Simulation summary

Q: What does r2SCAN+rVV10 give for a nitrogen dopant on a selenium site (N$_{Se}$) in cadmoselite (cadmium(II) selenide)?
A: The distance from the N atom to its nearest neighbour, Cd (charge 0) is 2.29 Å and the displacement of the N atom from the lattice site (charge 0) is 0.04 Å.